DFT results

GGA-PBEsol predicts that trigonal Au4Cd3Sr (P3m1) has an E_f of -0.3 eV/atom.
GGA-PBEsol gives Ru2Al3Ga (C2) an E_f of -0.6 eV/atom.
MACE-MPA-0 (machine-learned potential) gives tetragonal AgBr2H (I4/mcm) an E_f of -0.4 eV/atom.
r²SCAN gives tetragonal Ag2BePbS4 (I-42m) an E_f of -0.4 eV/atom.
GGA-PBEsol gives trigonal Au2FeIn2 (P-3m1) an E_f of 0.1 eV/atom.
r²SCAN gives monoclinic Al6NiTi (C2/m) (C2/m ordering, 83% unlike pairs) an E_f of -0.3 eV/atom.
GGA-PBEsol predicts that GaAl4As2Sb3 (I-4m2) has an E_f of -0.2 eV/atom.
r²SCAN predicts that tetragonal HfRu6Sn (P4/mmm) has an E_f of 0.0 eV/atom.